DFT results

Au3SbS3 [R3c]; SevenNet-l3i5 (machine-learned potential); bulk modulus B 20 GPa
HfSnSe2Te2 [No. 6], isolated sheet, number of layers: 2; PBE+D3(BJ); cleavage energy Ecl 0.4 J/m2
GeSiO4 [C2221]; HSE06@PBE; calculated smallest direct gap 5.944 eV
PbSiC2 [No. 156]; PBE+D3; calculated width of the largest electronic gap close to EF 0.229 eV; calculated energy separation between the highest filled and lowest empty states 0.229 eV
IrCoGeSi, slab cut parallel to the (100) plane, thickness t ≈ 14 Å (ordered-cell indices), Pd substitution at the outermost Ge sites; DFT (PBE); calculated energy band gap 0.0 eV
TaNbP2 [Imm2], (010) surface, 8.4 Å film; r²SCAN+SOC (remark: doubtful: it includes the strain energy of another functional's geometry); surface energy per unit area 2.9 J/m2
HfNF [No. 31]; SevenNet-0 (machine-learned potential); GH 50.99 GPa; Young's modulus (Voigt–Reuss–Hill average) 136.1 GPa; ν (Hill average) 0.335; longitudinal sound velocity vl (polycrystalline) 4.929 km s⁻¹; isotropic aggregate VS 2.457 km s⁻¹; Debye temperature from elastic constants 341.7 K
Cd2Ta2O7 [No. 227], Li on the Cd site (Li(Cd)), 1 of 8 replaced; SevenNet-l3i5 (machine-learned potential); substitution energy E_sub -0.1 eV